Calculated properties

1. NO_ads on molybdenum (111): RPBE//rev-vdW-DF2 (remark: the same calculation in rev-vdW-DF2 missed its lab check on binding energies) harmonic free energy of adsorption at 10 Pa (200 °C) -1.46 eV, harmonic free energy of adsorption at 10 Pa (300 °C) -1.20 eV, harmonic free energy of adsorption at 10 Pa (400 °C) -0.95 eV
2. RuCp2 adsorbed on Ru(10-11): rev-vdW-DF2 (remark: this method missed its lab check on binding energies) harmonic free energy of adsorption at 10 Pa (200 °C) -0.14 eV, harmonic free energy of adsorption at 10 Pa (300 °C) 0.11 eV, harmonic free energy of adsorption at 10 Pa (400 °C) 0.35 eV